Simulation summary

1. α-cristobalite SiO2(101) slab bearing 4.9 single silanols (≡Si-OH) per square nanometer of surface, band of the O-H stretch of hydrogen-bonded OH bonded to Si (one mode per cell) at the reacting site before the step O-MoCl4* + H2O → O-MoCl3(OH)* + HCl (earlier: MoCl5 binds at O-H and loses Cl as HCl), simulation cell of 1.6 nm²: GGA-PBEsol mean bond length ⟨r⟩ of the stretching bonds 0.985 Å